First-principles data

- Li3CuAgO4 in Cm, No. 8: MACE-MPA-0 (machine-learned potential) (remark: doubtful: the cell and its end members may not have kept one structure) excess enthalpy over a mechanical mixture of C2/m Li3Cu2O4 and C2/m Li3Ag2O4 13.51 meV per atom